DFT results

| Crystal | Space group | Method | G [GPa] | E [GPa] | lab value |
|---|---|---|---|---|---|
| Ni6GeSi | P4/mmm | r2SCAN | 105 | 273 | - |
| PuCu₅Al₇ | Imm2 | r2SCAN | 84 | 203 | - |
| PtSnSe | P213 | r2SCAN+rVV10 | 63 | 161 | - |
| AlPO4 | Pnma | r2SCAN+U | 83 | 193 | AlPO4 (berlinite, P3121): shear modulus 33 GPa (298 K, isotropic average, constant electric field) |
| Hf₇IrO₁₆ | P1 | r2SCAN | 70 | 169 | - |
| LaHSiO₃ | P6̄2c | r2SCAN | 51 | 131 | - |
| AgScSe2 | R3m | r2SCAN+rVV10 | 16 | 45 | - |
| TiVN | P4/nmm | r2SCAN | 140 | 351 | - |
| CaCu₄P₃ | P4/mmm | r2SCAN | 54 | 140 | - |
| Hf₃Zr₉O₄ | R32 | r2SCAN+rVV10 | 72 | 187 | - |
| realgar (As₄S₄) | P2₁/c | r2SCAN+rVV10 | 8 | 20 | - |
| Zr₃Zn₃O | Fd3̄m | r2SCAN | 80 | 199 | - |
| BiZrO₄ | P1̄ | r2SCAN+D4 | 61 | 160 | - |
| Li₃UO₄ | I4/mmm | r2SCAN | 69 | 170 | - |
| Y₂CoSi₂ | C2/m | r2SCAN | 70 | 169 | - |
| Na₂Zn₂S₃ | C2/c | r2SCAN+rVV10 | 23 | 60 | - |
| YZr4N6 | C2/m | r2SCAN+rVV10 | 132 | 326 | - |
| Ba₂HfTiO₆ | Fm3̄m | r2SCAN | 112 | 277 | - |
| La4O4S3 | Amm2 | r2SCAN+rVV10 | 38 | 101 | - |
| Ba2PtSn6 | P-3m1 | r2SCAN | 21 | 53 | - |
| HfNi5 | F-43m | r2SCAN | 101 | 260 | - |
| Ta5W4 | I4/mmm | r2SCAN | 74 | 202 | - |
| TiMoB | Cmcm | r2SCAN | 133 | 336 | - |
| CsBaPS₄ | Pnma | r2SCAN | 10 | 27 | - |